| formula | symmetry | case | functional | remark | result | experimental value |
|---|---|---|---|---|---|---|
| CdZnIn₄O₈ (cadmium zinc indium oxide) | F-43m | - | RPBE | - | calculated band gap 0.97 eV | - |
| EuGe2-type BaSi₂ | - | - | r2SCAN | - | electronic DOS in a window of about ±0.2 eV centered on the Fermi energy 0.276 states/eV per atom | - |
| 4H-Ag | P63/mmc | +1.5% uniaxial strain along [1-100], other dimensions held | PBEsol | without LO-TO splitting | highest optical phonon frequency at Γ 175 1/cm | - |
| ordered MgS₀.₅Se₀.₅ | P-4m2 | [001] axis strained by +1.6%, remaining dimensions unchanged | SevenNet-l3i5 (machine-learned potential) | - | E_strained − E_unstrained 1.234 meV atom⁻¹; tension-positive uniaxial stress 0.991 GPa | - |
| HfO₂ (hafnium oxide) | Pca2₁ | +1.6% (010) biaxial strain | PBEsol | without LO-TO splitting | highest optical phonon frequency at Γ 731 1/cm | unstrained HfO2 (monoclinic, P21/c): highest zone-centre phonon = 774 cm⁻¹ (highest Raman-active mode, Raman spectroscopy) |
| Hf2SiGe | Pmmm | - | LDA | without LO-TO splitting | highest optical phonon frequency at Γ 323 1/cm | - |
| Ba₂SnTiO₆ (barium tin titanium oxide) | P4/mmm | +1.6% (001) biaxial strain | r2SCAN | - | E_strained − E_unstrained 6.848 meV atom⁻¹; direction-averaged in-plane stress σip (positive for tension) 4.953 GPa | - |
| Na₃Cu₂F₅ (sodium copper fluoride) | I4/mmm | - | SevenNet-l3i5 (machine-learned potential) | doubtful: it relaxed to a cell whose proportions differ from the given one's by over 8% | V/N 12.2 Å³/atom | - |
| Nb₂C (niobium carbide) | P-3m1 | -0.5% (0001) biaxial strain | r2SCAN | - | electronic DOS in a window of about ±0.2 eV centered on the Fermi energy 0.325 states/eV per atom; E_strained − E_unstrained 1.139 meV atom⁻¹; direction-averaged in-plane stress σip (positive for tension) -2.576 GPa | - |
| InAl5As6 | Pmm2 | - | PBE | - | calculated band gap 1.29 eV | - |
| InCl (indium chloride) | Cmcm | +1.2% axial strain in the [010] direction | PBEsol | - | cell parameter a 4.236 Å; b lattice parameter 12.03 Å; c-axis length 4.347 Å; calculated density 4.504 g/cm^3; nearest-neighbor distance averaged over all atoms 2.839 Å; shortest In–X distance (X in the first shell) 2.839 Å | unstrained InCl (Cmcm): density = 4.18 g/cm³ (red form) |
| Cu₃Pt intermetallic | Fm-3m | - | EAM (force field) | - | V/N 12.0 Å³/atom | - |